First-principles data

Ag<sub>7</sub>Au<sub>2</sub> (C2/m, No. 12)
functional: DFT (r2SCAN)
mean Au–neighbor distance (11 nearest neighbors): 2.907 Å